First-principles data

crystal, space group, method, remark, highest optical phonon frequency at Γ [cm⁻¹]
TaW₅Ti, #42, MACE-MPA-0 (machine-learned potential), without LO-TO splitting, 228